Calculated properties

compound	symmetry	functional	remark	result
C$_{12}$H$_8$Cl$_2$O$_9$Pb$_2$S$_2$	No. 2	r2SCAN+rVV10	-	electrons per atom (filled shells, Pb 6s) 1.9; band centre from the valence band top (filled shells, Pb 6s) -6.02 eV; electrons per atom (filled shells, Pb 6p) 0.9; band centre from the valence band top (filled shells, Pb 6p) -4.80 eV; electrons per atom (filled shells, H 1s) 0.6; band centre from the valence band top (filled shells, H 1s) -6.45 eV
Au$_9$Mg$_2$Zn$_3$	No. 21	DFT-r2SCAN	-	states at the Fermi level per eV per atom of its element (Au 5d) 0.061; states at the Fermi level per eV per atom of its element (Zn 3d) 0.006
Ta7Nb2	P-3m1	DFT-r2SCAN	-	interband ε2 (3 eV) 16; interband ε2 (5 eV) 17
Ce$_3$Cs$_4$PuSe$_8$	No. 166	r2SCAN+rVV10	-	electron mass (in the ab plane) 16 m_e
As$_2$LaPt$_2$Sr	No. 164	DFT-r2SCAN	-	mean interband ε2 from 800 to 2500 nm 19
BeF$_4$KLi	No. 173	DFT-r2SCAN	-	mean Bader charge (K) 0.91 e; mean Bader charge (Li) 0.91 e; mean Bader charge (Be) 1.78 e; mean Bader charge (F) -0.90 e
Au$_2$BiPd	No. 216	DFT-r2SCAN	-	interband ε2 (3 eV) 12; interband ε2 (5 eV) 6.9
Au$_3$Sc$_4$Sn	No. 166	DFT-r2SCAN	-	formation energy -0.79 eV/atom
OSb$_3$Zr$_5$	No. 193	DFT-r2SCAN	-	electrons per atom (filled shells, O 2p) 4.9; band centre from the Fermi level (filled shells, O 2p) -6.56 eV
BaInPdSn	No. 160	DFT-r2SCAN	-	shear modulus 21.1 GPa; Young's modulus 55.5 GPa; Poisson ratio 0.31; density 6.71 g/cm³; hydrostatic bulk modulus 48.3 GPa; universal anisotropy index 0.26
ClI$_2$PbTl	No. 63	r2SCAN+rVV10	-	mean Bader charge (Tl) 0.67 e; mean Bader charge (Pb) 1.12 e; mean Bader charge (I) -0.54 e; mean Bader charge (Cl) -0.71 e
PZO	No. 148	DFT-HSE06	-	calculated band gap 3.87 eV
CuSi$_3$Y$_2$	No. 44	DFT-r2SCAN	-	mean interband ε2 from 800 to 2500 nm 23
Br$_8$K$_2$NbTl	No. 2	r2SCAN+rVV10	-	electrons per atom (filled shells, Br 4p) 5.4; band centre from the valence band top (filled shells, Br 4p) -2.22 eV
Fe2Co5	R-3m	DFT-r2SCAN	-	shear modulus 107 GPa; Young's modulus 273 GPa; Poisson ratio 0.27; density 8.61 g/cm³; hydrostatic bulk modulus 202 GPa; universal anisotropy index 0.81
CrIrNiW	No. 47	DFT-r2SCAN	-	magnetic moment 0.25 μB/atom
O$_{19}$Ta$_6$U$_2$	No. 63	r2SCAN+U	-	density 8.94 g/cm³
magnesium metavanadate	No. 15	DFT-r2SCAN	-	electron density of states mass 11 m_e; effective density of conduction states at 300 K 9.5e+20 per cm³; distance to the next conduction band 0.00 eV; hole mass 2.9 m_e; hole density of states mass 4.3 m_e; effective density of valence states at 300 K 2.3e+20 per cm³
Ag$_4$La$_3$Mg$_7$	No. 12	DFT-r2SCAN	-	nearest neighbours (Mg–Ag) 2.73 Å; nearest neighbours (La–Ag) 3.22 Å
MoO$_6$PaZr	No. 163	r2SCAN+U	-	electron density of states mass 18 m_e; effective density of conduction states at 300 K 1.9e+21 per cm³; distance to the next conduction band of its spin 0.00 eV; hole mass 4.7 m_e; hole density of states mass 7.1 m_e; effective density of valence states at 300 K 4.7e+20 per cm³
KCdPaCl6	P-31c	r2SCAN+rVV10	-	formation energy -1.89 eV/atom
Fe$_2$O$_7$Zn$_3$	No. 36	r2SCAN+U	-	nearest neighbours (Fe–O) 1.84 Å; nearest neighbours (Zn–O) 1.98 Å
AgCsO$_2$	No. 63	DFT-r2SCAN	-	r2SCAN gap without the coupling 1.51 eV
AuF$_5$Pd	No. 15	DFT-r2SCAN	-	electrons per atom (filled shells, Pd 4d) 7.9; band centre from the valence band top (filled shells, Pd 4d) -3.27 eV; electrons per atom (filled shells, Au 5d) 9.2; band centre from the valence band top (filled shells, Au 5d) -2.34 eV; electrons per atom (filled shells, F 2p) 5.6; band centre from the valence band top (filled shells, F 2p) -4.35 eV
As$_2$PdSn	No. 12	DFT-r2SCAN	-	resistivity times mean free path along worst axis 28.6 ×10⁻¹⁶ Ω m²
HfMgZn$_4$	No. 191	DFT-r2SCAN	-	interband ε2 (0.5 eV) 15; interband ε2 (0.75 eV) 12; interband ε2 (1 eV) 11; interband ε2 (1.25 eV) 15; interband ε2 (1.5 eV) 16; interband ε2 (2 eV) 23
PtTaZn	No. 189	DFT-r2SCAN	-	states at the Fermi level 0.45 per eV per atom
Ti2Co2Pd	P4/mbm	DFT-r2SCAN	-	permittivity at 633 nm (ε1) 3.6; permittivity at 633 nm (ε2) 26
AsCl$_2$Hg$_2$	No. 12	r2SCAN+rVV10	-	elastic constant (C44) 20.7 GPa; elastic constant (C55) 15.0 GPa; elastic constant (C66) 1.2 GPa; elastic constant (C15) 5.9 GPa; elastic constant (C25) 6.9 GPa; elastic constant (C35) 7.5 GPa
MoO$_3$·H$_2$O	No. 2	r2SCAN+rVV10 shifted to the HSE06 gap	-	refractive index at 589 nm (at 45° from b) 1.94; refractive index at 589 nm (at 10° from a) 1.96; refractive index at 589 nm (at 22° from c) 2.17
Ag$_5$F$_{12}$Ni$_2$	No. 12	r2SCAN+U	-	formation energy -1.59 eV/atom
NiSiY	No. 62	DFT-r2SCAN	metallic, and in good metals electrons carry most of the heat	electronic thermal conductivity by Wiedemann Franz at 300 K 17 W/(m K); bulk over shear modulus 1.76; longitudinal sound speed 5.97 km/s; transverse sound speed 3.40 km/s; mean sound speed 3.77 km/s; Debye temperature 437 K; minimum lattice thermal conductivity 1.1 W/(m K)